When BaMgAg₂ (#166) is calculated with GGA-PBEsol, the bulk modulus B_0 is 36 GPa.
When ordered Ba₀.₇₅Sr₀.₂₅O (#221) (strained +4.5% in shear between [110] and [001]) is calculated with r²SCAN, the E_strain is 4.901 meV atom⁻¹ and the stress in shear is 1.716 GPa.
We ran HSE on MgGdCu2 (Fm-3m) (remark: without LO-TO splitting) and found that its highest-frequency Γ mode without LO–TO splitting is 212 cm-1.
When ZrSn₂ (#140) is calculated with r2SCAN+D3(BJ)+SOC, the mean atomic volume is 26 A^3/atom.
When K₂MgGeS₄ (#121) is calculated with MACE-MPA-0 (machine-learned potential), the formation energy is -1.0 eV atom⁻¹.
We ran GGA-PBEsol on Ga₃B₂Bi₅ (#119) and found that its mean atomic volume is 27 A^3/atom.
When RbAgPo (P4/nmm) is calculated with PET-MAD-S 1.6 (machine-learned potential), the G_VRH is 9.84 GPa, the polycrystalline Young's modulus (Hill) is 25.61 GPa, the C11 is 39.15 GPa, the C12 is 8.32 GPa, the C13 is 16.38 GPa and the C33 is 32.79 GPa.
When CoPt₂Ni (#10) (under biaxial strain of +1.2% in the (001) plane) is calculated with HSE, the minimum optical phonon frequency ω_min at the Γ point (imaginary modes negative) is 98.27 cm-1.